First-principles data

Formula, System, Functional, Remark, Total magnetization of the cell [μ_B], Maximum site-projected spin moment [μ_B]
rock-salt ZnO, "N_O defect, dopant: N, 25%", PBEsol+U, doubtful, 0.365, 0.170